Simulation summary

Within HSE06, W on Hf's site in monoclinic HfO2 [P21/c] (charge -2, spin 1, about C1 symmetry, nucleus: O with 3 Hf at 2.06 to 2.13 Å, 2.8 Å from the atom with the most spin) (remark: this charge is never the stable one) is found to have an oxygen-17 hyperfine interaction tensor eigenvalue closest to zero of -10.9 MHz, a ¹⁷O A-tensor eigenvalue of intermediate magnitude of -11.4 MHz, a largest-magnitude principal value of the ¹⁷O hyperfine tensor of -14.9 MHz and a core-polarization contribution to the ¹⁷O isotropic hyperfine coupling constant of 0.77 MHz.

Within HSE06, a B–Sn defect pair (B_Si–Sn_Si) in alpha-quartz silicon(IV) oxide [P3_221, #154] (charge 0, spin 1/2, about C1 symmetry, nucleus: O with 1 B at 1.50 Å and 1 Sn at 1.97 Å, with the most spin) is found to have an oxygen-17 hyperfine interaction tensor eigenvalue closest to zero of 26.4 MHz, a ¹⁷O A-tensor eigenvalue of intermediate magnitude of 30.5 MHz, a largest-magnitude principal value of the ¹⁷O hyperfine tensor of -230 MHz and a core-polarization contribution to the ¹⁷O isotropic hyperfine coupling constant of 74.2 MHz.